DFT results

InSbSnS (R3m) / PET-OMat-S (machine-learned potential) / Voigt–Reuss–Hill shear modulus 12.23 GPa / VRH-averaged elastic modulus E 31.68 GPa / elastic stiffness constant C11 61.21 GPa / elastic stiffness constant C12 40.62 GPa / elastic stiffness constant C13 7.50 GPa / elastic stiffness constant C33 29.90 GPa
ScCo3B2 (P6/mmm, No. 191), under uniaxial strain of +3% in the [11-20] direction / r2SCAN+rVV10 / electronic density of states near the Fermi level (within about 0.2 eV) 0.509 states/eV per atom / ΔE vs. the undeformed cell 8.138 meV/atom / uniaxial stress (tension positive) 8.623 GPa
InAl3PSb3 (R3m, No. 160) / r2SCAN / E_form -0.31 eV per atom
W2Se3Te (P-6m2, No. 187) / rVV10 / theoretical bandgap 0.74 eV
TiPdGe (P63/mmc) / PBEsol / E_form -0.68 eV per atom
L12 MnNi3 (Pm-3m, No. 221), under uniaxial strain of -2% in the [110] direction / HSE12s / electronic density of states near the Fermi level (within about 0.2 eV) 0.271 states/eV per atom / spin polarization near E_F -6.70 % / max. atomic spin moment m_s 4.340 Bohr magnetons [lab value: unstrained MnNi3 (Pm-3m): ordered moment = 3.18 μB (powder, for Mn, ordered, W = 0.905, neutron diffraction)]
V2Ni (P-3m1, No. 164) / HSE06 / volume per atom 12.1 Å³/atom
WSi2 (Fddd) / vdW-DF3-opt1 / electronic density of states near the Fermi level (within about 0.2 eV) 0.333 states/eV per atom
zinc hexafluorotitanate (Fm-3m, No. 225), biaxially strained by +1.5% in the (001) plane / HSE06+BSE / exciton binding energy (lowest direct state) 2.808 eV / lowest bright exciton energy 4.591 eV / refractive index at 589 nm including excitonic effects 1.605
Y2ZnTiO6 (R-3, No. 148) / PBEsol (remark: without LO-TO splitting) / top zone-centre optical mode 713 cm-1
HfPtGe (P63mc, No. 186) / HSE06 / theoretical bandgap 0.00 eV
Li2ZrI6 (R-3) / HSE06+D3 / theoretical density 4.564 g cm⁻³ / average nearest-neighbor distance 2.882 Å / length of lattice vector a 7.220 Å / lattice constant c 20.95 Å / average nearest-neighbor distance at the 6-coordinate Zr site 2.859 Å
LiLaRhSb (F-43m, No. 216) / PBEsol / bulk modulus B_0 97 GPa
CsNaWCl6 (P312, No. 149) / r2SCAN+rVV10 / volume per atom 32.7 Å³/atom
Cs2La2ZnCdTe6 (Amm2, No. 38) / PBEsol / average high-frequency dielectric constant 6.592 / orientationally averaged refractive index in the long-wavelength limit 2.567
Ba5Ta4O15 (P-3m1) / HSE06 / theoretical smallest valence-to-conduction band gap at the same k-point 4.679 eV
Nb2CuGe (P4/mmm, No. 123) / HSE06 / theoretical bandgap 0.00 eV
SnSi3O8 (P-4, No. 81) / SevenNet-l3i5+D3(BJ) (machine-learned potential) / E_form -2.41 eV per atom
Cs3K2AuSb2 (R-3m), +2.4% biaxial strain in the (0001) plane / r2SCAN / static dielectric constant ε_0 13.0
ZnHfN2 (P3m1, No. 156), at p = 20 GPa / B1WC / theoretical bandgap 3.38 eV
Zr5Nb3Pd2 (Amm2, No. 38) / WC / theoretical bandgap 0.00 eV
GeBi4STe6 (P-3m1) / r2SCAN+rVV10+SOC / E_form -0.20 eV per atom
HfPd2Au (I4/mmm) / PET-OMat-S (machine-learned potential) (remark: without LO-TO splitting) / top zone-centre optical mode 171 cm-1
RbSc2F7 (Cmmm, No. 65) / PET-MAD-S 1.6 (machine-learned potential) (remark: without LO-TO splitting) / top zone-centre optical mode 523 cm-1